DFT results

Task: estimate the PBE0-1/3 result for K2MgBrClI2 in Immm.
Answer: volume 34.1 Å³/atom

Task: estimate the OFR2 result for WPt2 in Immm.
Answer: volume 15.0 Å³/atom

Q: What does SevenNet-0 (machine-learned potential) give for monoclinic La1 O6 Pb1 Sr1 Ta1 in Cm, monoclinic (remark: without LO-TO splitting)?
A: The highest zone-center phonon is 724 cm-1.

Task: estimate the r²SCAN result for trigonal Cu3 Ni2 Ru1 in P3m1, trigonal.
Answer: formation energy 0.16 eV/atom

Task: estimate the LDA result for tetragonal Cd3 Se1 Te4 Zn2 in I-4m2, tetragonal.
Answer: hole mass (harmonic mean over directions) 0.158 m_e, shear modulus (Hill average) 16.48 GPa, Young's modulus (Hill average) 45.12 GPa, elastic constant C11 85.14 GPa and elastic constant C12 36.80 GPa

Q: What does HSE give for tetragonal Au1 Mg4 in I4/mmm, tetragonal?
A: The formation energy is -0.23 eV/atom.

Q: What does HSE give for hexagonal Ge1 Pt1 Ti1 in P-6m2, hexagonal (remark: without LO-TO splitting)?
A: The highest zone-center phonon is 245 cm-1.

Q: What does AM05 give for tetragonal Ag1 Mg1 Sn2 Sr1 in I-4m2, tetragonal (+3% uniaxial strain along [001])?
A: The density of states within about 0.2 eV of the Fermi level is 0.223 states/eV per atom, the energy relative to the unstrained cell is 5.181 meV/atom and the uniaxial stress, positive in tension is 2.083 GPa.